| compound | case | method | μ_tot [D] |
|---|---|---|---|
| gaseous MoMeF3 | name: trifluoro(methyl)molybdenum | ωB97M-V without VV10//ωB97X-D3(BJ) | 0.62 |